DFT results

1. MgCd4Se2Te3 (#119), +1.5% strain along the [110] axis, no transverse cell relaxation: PBEsol mean distance to the nearest neighbour 2.724 Å, shortest distance from Mg to its first shell of neighbours 2.609 Å, longest distance from Mg to its first shell of neighbours 2.609 Å